Task: estimate the r2SCAN+rVV10 result for the reaction H2S(g) → S(surface) + H2(g) on Cu(111) surface carrying 9.1 adsorbed sulfur atoms per nm², with no termination before adsorption (lateral cell area of 0.66 nm²) (remark: this method missed its lab check; a rebuilt layer, which a real surface needn't reach).
Answer: mean energy of reaction for building up this coverage from zero -1.04 eV

Task: estimate the ωB97M-V//PBE0-D3(BJ) result for the gas-phase reaction SiH3(NSi2H6) + H2O → SiH2(NSi2H6)(OH) + H2 (NSi2H6: disilylamido).
Answer: reaction enthalpy at 298 K -95.0 kJ mol⁻¹, reaction Gibbs energy, ΔrG, at T = 298 K and p = 1 bar -88 kJ mol⁻¹, reaction Gibbs energy, ΔrG, at T = 500 K and p = 1 bar -84 kJ mol⁻¹ and reaction Gibbs energy, ΔrG, at T = 700 K and p = 1 bar -81 kJ mol⁻¹

Q: What does HSE06 on r2SCAN geometries give for a Ga atom (bonded to 4 O; to 5 O without the defect; 2.21 Å from the defect) at an O vacancy (charge +2; the missing O was bonded to 1 In, 2 Ga and 1 Zn; nearest metals In at 2.2 Å, Ga at 2.2 Å, Ga at 2.4 Å, Zn at 3.1 Å and Ga at 3.2 Å) in amorphous multicomponent oxide with In, Ga and Zn cations in a mole ratio of 4:2:3 (remark: such values missed their lab check; a learned potential made the glass; the structure isn't a minimum in HSE06)?
A: The C_Q(⁷¹Ga) is -25.8 MHz.

Task: estimate the r2SCAN result for MgHg2 (I4/mmm) (r2SCAN structure).
Answer: average Fermi velocity 12.7 ×10⁵ m/s